First-principles data

1. polar orthorhombic (Pca21) Hf0.5Zr0.5O2 with Ce on 6.25% of the cation sites, (001) film at +2% biaxial strain, one quasi-random Hf15Zr15Ce2O64 cell, uniform polarization reversal with oxygen crossing the cation planes, through Pbcm: r2SCAN+rVV10 (remark: this method missed its lab check; real films switch at far lower fields) forward-switching intrinsic E_c, from the steepest gradient of the energy–polarization path 14.6 MV/cm, intrinsic coercive field from the maximum slope of the switching path, backward 14.5 MV/cm
2. polar orthorhombic (Pca21) HfO2 with Pb on 3.12% of the cation sites and compensating vacancies on 1.56% of the O sites, stress-free, one quasi-random Hf31PbO63 cell, uniform polarization reversal through the tetragonal structure: r2SCAN meta-GGA (remark: the same calculation in r2SCAN+rVV10 missed its lab check; the tetragonal structure is no minimum here, so the path may pass by others; real films switch at far lower fields) forward-switching intrinsic E_c, from the steepest gradient of the energy–polarization path 16.3 MV/cm, intrinsic coercive field from the maximum slope of the switching path, backward 10.5 MV/cm